triclinic C6H6N4O2 in #2 (+3% isotropic strain within the (001) plane) was studied in HSE06+D3, where its calculated smallest direct gap equals 4.070 eV, its energy relative to the unstrained cell equals 1.078 meV/atom and its mean in-plane stress, positive in tension equals 0.755 GPa. Within revM11, monoclinic AlScAg2O4 in #10 is found to have a calculated smallest direct gap of 9.186 eV. Within DFT-LDA, GeI3 in R-3 (+3% biaxial strain in the (10-10) plane) is found to have a calculated smallest direct gap of 1.921 eV. Within HSE12s, rhombohedral CdPb3S2Se2 in #160 (-2.25% equibiaxial strain in (11-20), other strain components zero) is found to have a calculated smallest direct gap of 0.842 eV. Within r2SCAN meta-GGA, SrZrSbPO8 in Cm (on the lattice of SrZrSbAsO8) is found to have a calculated smallest direct gap of 3.539 eV. Within HISS, triclinic V2Mg2O7 (-0.5% [010] uniaxial strain) is found to have a calculated smallest direct gap of 5.384 eV, a hole mass (harmonic mean over directions) of 2.877 m_e, an energy relative to the unstrained cell of 0.117 meV/atom and a uniaxial stress, positive in tension of -0.559 GPa. monoclinic VNO2F6 in #12 was studied in DD-RSH-CAM, where its calculated smallest direct gap equals 8.431 eV. rhombohedral Hg4Pb3STe6 in #160 was studied in r2SCAN meta-GGA, where its calculated smallest direct gap equals 0.204 eV. Within r2SCANh, monoclinic Ga2S3 in #8 (+1.6% [001] uniaxial strain) is found to have a calculated smallest direct gap of 2.563 eV. When unstrained Ga2S3 (α, monoclinic, Cc) is measured, the optical gap is 3.44 eV. Within HSE06 hybrid DFT, Ba3La4O9 in R3 is found to have a calculated smallest direct gap of 4.457 eV. Within HSE06 hybrid DFT, Cs2K2ZnBi2 in R-3m is found to have a calculated smallest direct gap of 1.154 eV. Within r2SCAN meta-GGA, tetragonal SnKCs2OF5 in #107 (-1.6% [110] uniaxial strain) is found to have a calculated smallest direct gap of 3.656 eV. Within rVV10, C12H4N2Se2 in P-1 is found to have a calculated smallest direct gap of 0.331 eV. Within HSE06 hybrid DFT, rhombohedral Mg7S5Se2 in #166 (-1.6% isotropic strain within the (0001) plane) is found to have a calculated smallest direct gap of 3.848 eV, an energy relative to the unstrained cell of 5.138 meV/atom and a mean in-plane stress, positive in tension of -2.859 GPa. MgZnSSe in Pm (+1.6% biaxial strain in the (001) plane) was studied in GW (G₀W₀@r2SCAN), where its calculated smallest direct gap equals 3.626 eV. Within HSE06 hybrid DFT, rhombohedral ordered Cd0.25Hg0.75S in #160 is found to have a calculated smallest direct gap of 0.708 eV.